We ran DFT (PBEsol) on SnGe3Si2N8 in No. 6 (uniaxially strained by +0.8% along [010]) and found that its maximum first-shell bond length around nitrogen is 2.009 Å and its mean transverse strain ε_trans is -0.157 %.
When TiMoN2 in No. 12 (ε_biax = +0.8% in the (100) plane) is calculated with DFT (PBEsol), the maximum first-shell bond length around nitrogen is 2.176 Å and the ε_⊥ (normal to the (100) plane) is -0.588 %.
When HfZrN2 in C2/m (+1.5% uniaxial strain along [001]) is calculated with DFT (PBE), the maximum first-shell bond length around nitrogen is 2.334 Å and the mean transverse strain ε_trans is -0.301 %.
When Mg7SiN6 in No. 72 (ε_biax = +1.6% in the (001) plane) is calculated with DFT (PBE), the maximum first-shell bond length around nitrogen is 2.261 Å and the ε_⊥ (normal to the (001) plane) is -1.480 %.
We ran DFT (PBEsol) on GaAl2B2N5 in No. 8 (uniaxially strained by -2% along [001]) and found that its maximum first-shell bond length around nitrogen is 1.902 Å and its mean transverse strain ε_trans is 0.634 %.
When ZrTi2N3 in No. 12 (ε_biax = -1.2% in the (010) plane) is calculated with r2SCAN meta-GGA, the maximum first-shell bond length around nitrogen is 2.246 Å and the ε_⊥ (normal to the (010) plane) is 0.830 %.
When ordered Sc0.75Al0.25N in No. 47 (ε_biax = +0.75% in the (100) plane) is calculated with r2SCAN meta-GGA, the maximum first-shell bond length around nitrogen is 2.280 Å and the ε_⊥ (normal to the (100) plane) is -0.305 %.
We ran DFT (PBEsol) on TaMo5N6 in C2/m (+1.2% uniaxial strain along [010]) and found that its maximum first-shell bond length around nitrogen is 2.212 Å and its mean transverse strain ε_trans is -0.319 %.